DFT results

When ε-TaN (space group P-62m) is calculated with r2SCAN+SOC, the density of states within about 0.2 eV of the Fermi level is 0.088 states/eV per atom.
When ordered In0.5Al0.5Si (space group P4/mmm) is calculated with r2SCAN-L, the density of states within about 0.2 eV of the Fermi level is 0.440 states/eV per atom and the mean Fermi velocity is 9.289 10⁵ m/s.
We ran HSE06 on VRhZn (space group P4/nmm) (-2% biaxial strain in the (001) plane) (remark: doubtful: the average over energy may be far from the value at the Fermi level itself, and can even change the other way) and found that its density of states within about 0.2 eV of the Fermi level is 0.309 states/eV per atom.
We ran revTPSS on Ta4NiCo (space group I422) (+1.5% uniaxial strain along [001], other dimensions held) and found that its density of states within about 0.2 eV of the Fermi level is 0.960 states/eV per atom.
We ran LDA on ScHf2N2 (space group Immm) and found that its density of states within about 0.2 eV of the Fermi level is 0.501 states/eV per atom.
When Zr3CN2 (space group P-3m1) (on the lattice of Ti3CN2) is calculated with PBEsol, the density of states within about 0.2 eV of the Fermi level is 0.251 states/eV per atom, the Drude plasma energy (mean over directions) is 8.320 eV, the Drude plasma energy (in the basal plane) is 8.260 eV, the Drude plasma energy (along c) is 8.439 eV, the resistivity times mean free path, ρλ (mean over directions) is 7.387 10⁻¹⁶ Ω m² and the resistivity times mean free path, ρλ (in the basal plane) is 7.496 10⁻¹⁶ Ω m².
When V2Pd (space group Fd-3m) is calculated with r2SCAN, the density of states within about 0.2 eV of the Fermi level is 1.042 states/eV per atom, the Drude plasma energy (mean over directions) is 4.222 eV, the resistivity times mean free path, ρλ (mean over directions) is 8.702 10⁻¹⁶ Ω m² and the energy relative to the P4/nmm structure is 130.2 meV/atom.
When Ca2NiP (space group Amm2) is calculated with HSE06, the density of states within about 0.2 eV of the Fermi level is 0.502 states/eV per atom and the mean Fermi velocity is 3.449 10⁵ m/s.
We ran SCAN on PdSn (space group P63/mmc) and found that its density of states within about 0.2 eV of the Fermi level is 0.445 states/eV per atom and its mean Fermi velocity is 8.481 10⁵ m/s.
We ran PBEsol on ordered Nb0.75Ta0.25 (space group Fm-3m) and found that its density of states within about 0.2 eV of the Fermi level is 1.441 states/eV per atom, its mean Fermi velocity is 5.341 10⁵ m/s, its Drude plasma energy (mean over directions) is 9.125 eV and its resistivity times mean free path, ρλ (mean over directions) is 3.975 10⁻¹⁶ Ω m².
We ran r2SCAN+SOC on Mg2AgAl (space group P63/mmc) (on the lattice of Mg2PdAl) and found that its density of states within about 0.2 eV of the Fermi level is 0.253 states/eV per atom.
We ran MS-PBEl on Ga3AlN2P2 (space group P3m1) (-0.75% uniaxial strain along [11-20]) and found that its density of states within about 0.2 eV of the Fermi level is 0.075 states/eV per atom.